DFT results

1. C6H7FO3 (P1, #1), external pressure of 2 GPa: mBEEF effective mass of electrons 2.04 m_0
2. Mg2 Pb3 S5 (C2/m, #12), in the unit cell of Pb3Cd2S5: N12 effective mass of electrons 0.27 m_0
3. monoclinic Ba2BiTaO6, under biaxial strain of +3% in the (010) plane: PBEsol effective mass of electrons 0.50 m_0
4. LiNbIrAl (F-43m): HSE06 effective mass of electrons 0.28 m_0
5. B2 Ca1 S4 (Cccm, #66): MS-PBEl effective mass of electrons 0.65 m_0
6. KN3 (R-3m): rMS-RPBEl effective mass of electrons 1.16 m_0
7. Sc2In2Al3N7 (Cm), -0.8% uniaxial strain along [010]: PBEsol effective mass of electrons 0.86 m_0
8. stibnite Sb2S3, +0.75% shear, axes [001] and [010]: r2SCAN+D3(BJ) effective mass of electrons 0.41 m_0
9. Na2TlPO4 (I-42m): MS1 effective mass of electrons 0.67 m_0
10. C4H9NO4Te (Pc, #7): rVV10 effective mass of electrons 1.34 m_0
11. ZrS3 (Cmcm): LDA effective mass of electrons 0.69 m_0
12. C2 Cl1 F1 La2 P4 (Pm, #6): r2SCAN (remark: doubtful: the gap is so narrow that the bands may be inverted) effective mass of electrons 0.61 m_0